Formula & Symmetry & Case & Method & Remark & Result \\
\hline
AlGaTe3 & Cc & +2% biaxial strain in the (100) plane & PET-OMat-S (machine-learned potential) & - & min. optical phonon freq. at Γ (imag. as negative) 32.77 cm^-1 \\
CsCl-type cobalt monosilicide & Pm$\bar{3}$m, #221 & +1% [001] uniaxial strain & HSE12s & - & min. optical phonon freq. at Γ (imag. as negative) 271.9 cm^-1 \\
full-Heusler Co$_2$FeSi & - & -2.4% [001] uniaxial strain & HSEsol & - & min. optical phonon freq. at Γ (imag. as negative) 266.2 cm^-1 \\
Sn$_6$S$_2$Se$_3$Te & C2/m, #12 & - & PET-OMat-S (machine-learned potential) & - & min. optical phonon freq. at Γ (imag. as negative) -33.90 cm^-1 \\
TiS2 & P63mc & +1.6% biaxial strain in the (0001) plane & rVV10 & - & min. optical phonon freq. at Γ (imag. as negative) 24.07 cm^-1 \\
In$_2$Al$_3$As$_2$Sb$_3$ & R3m, #160 & in the In$_2$Ga$_3$As$_2$Sb$_3$ lattice & r2SCAN meta-GGA & - & min. optical phonon freq. at Γ (imag. as negative) 32.41 cm^-1 \\
Ta$_2$ZnAl & Amm2, #38 & - & HSEsol & - & min. optical phonon freq. at Γ (imag. as negative) 79.58 cm^-1 \\
KInO2 & R-3m & - & r²SCAN+D4 & - & min. optical phonon freq. at Γ (imag. as negative) 117.8 cm^-1; mean clamped-ion dielectric constant 3.598; isotropically averaged refractive index n(λ → ∞) 1.897; birefringence Δn (n$_e$ − n$_o$) -0.166 \\
BaAgGa3 & I4mm & +0.8% biaxial strain in the (001) plane & MACE-MPA-0 (machine-learned potential) & - & min. optical phonon freq. at Γ (imag. as negative) 58.43 cm^-1 \\
HfNb$_4$ & C2/m, #12 & - & MACE-MPA-0 (machine-learned potential) & - & min. optical phonon freq. at Γ (imag. as negative) 64.89 cm^-1 \\
BaSeBr & Immm, #71 & -3% [010] uniaxial strain & DFT (PBEsol) & - & min. optical phonon freq. at Γ (imag. as negative) 36.93 cm^-1; mean clamped-ion dielectric constant 4.149; isotropically averaged refractive index n(λ → ∞) 2.037 \\
ZrTiFe4 & F-43m & - & r2SCAN meta-GGA & doubtful & min. optical phonon freq. at Γ (imag. as negative) 174.8 cm^-1 \\
VNO5 & P4/nmm & - & HSE06+D3 & - & min. optical phonon freq. at Γ (imag. as negative) -135.4 cm^-1 \\
TaPdGeSi & Pmn2$_1$, #31 & - & PET-MAD-S 1.6 (machine-learned potential) & - & min. optical phonon freq. at Γ (imag. as negative) 84.52 cm^-1 \\
Ti2Cd & I4/mmm & on the lattice of Ti2Ir & HSE06 hybrid DFT & - & min. optical phonon freq. at Γ (imag. as negative) 221.0 cm^-1 \\
MgPb2SnS4 & C2/m & at 3 GPa & DFT (PBEsol) & - & min. optical phonon freq. at Γ (imag. as negative) 55.44 cm^-1 \\
HfTiSi & I4/mmm & - & r2SCAN meta-GGA & - & min. optical phonon freq. at Γ (imag. as negative) 107.6 cm^-1 \\
CdGaAlSe$_3$Te & P1, #1 & in the CdInAlSe$_3$Te lattice & DFT (PBEsol) & - & min. optical phonon freq. at Γ (imag. as negative) 56.83 cm^-1; mean clamped-ion dielectric constant 7.527; isotropically averaged refractive index n(λ → ∞) 2.744 \\
ordered Sn$_{1.5}$Si$_{1.5}$Pb & Amm2, #38 & at 2 gigapascals & r2SCAN meta-GGA & - & min. optical phonon freq. at Γ (imag. as negative) 17.09 cm^-1 \\
Fr$_3$CsBr$_4$Cl$_4$ & Amm2, #38 & - & HSE06 hybrid DFT & - & min. optical phonon freq. at Γ (imag. as negative) 18.55 cm^-1 \\
AuCdNaS$_{2}$Se$_{2}$Si & P1 & on the lattice of NaAgCdSiS2Se2 & DFT (PBEsol) & - & min. optical phonon freq. at Γ (imag. as negative) 32.85 cm^-1; mean clamped-ion dielectric constant 6.760; isotropically averaged refractive index n(λ → ∞) 2.600 \\
Ge6SiC & P3m1 & +1.5% biaxial strain in the (0001) plane & DFT-LDA & - & min. optical phonon freq. at Γ (imag. as negative) 54.90 cm^-1 \\
Ta$_4$CoSi & I422, #97 & +1.6% [110] uniaxial strain & HSE06 hybrid DFT & - & min. optical phonon freq. at Γ (imag. as negative) 83.95 cm^-1 \\
rhombohedral bismuth iron oxide & R3c, #161 & -1% [0001] uniaxial strain & DFT (PBEsol) & - & min. optical phonon freq. at Γ (imag. as negative) 90.91 cm^-1 \\
SrGeBr$_6$ & Fm$\bar{3}$m, #225 & - & r2SCAN meta-GGA & - & min. optical phonon freq. at Γ (imag. as negative) -39.79 cm^-1; birefringence Δn (n$_e$ − n$_o$) 0.000 \\
La$_3$FeBi & R3m, #160 & under biaxial strain of -2% in the (0001) plane & HSE06 hybrid DFT & - & min. optical phonon freq. at Γ (imag. as negative) -45.20 cm^-1 \\
CaBePH & P3m1, #156 & - & DFT (PBEsol) & - & min. optical phonon freq. at Γ (imag. as negative) 228.7 cm^-1 \\
EuPtSn2Si & I4mm & - & HSE06 hybrid DFT & - & min. optical phonon freq. at Γ (imag. as negative) 71.43 cm^-1 \\
MgCd3Zn2Se6 & P3m1 & +0.8% biaxial strain in the (11-20) plane & DFT (PBEsol) & - & min. optical phonon freq. at Γ (imag. as negative) 22.45 cm^-1 \\
MgIn2SnAs4 & I-42m & at 2 GPa & r2SCAN meta-GGA & - & min. optical phonon freq. at Γ (imag. as negative) 56.38 cm^-1 \\
SrNi$_2$As$_2$ & I4/mmm, #139 & under biaxial strain of +3% in the (100) plane, other dimensions fixed & HSE06 hybrid DFT & - & min. optical phonon freq. at Γ (imag. as negative) -48.44 cm^-1 \\
WC-type molybdenum monophosphide & - & +2.4% [1$\bar{1}$00] uniaxial strain & DFT (PBEsol) & - & min. optical phonon freq. at Γ (imag. as negative) 401.0 cm^-1 \\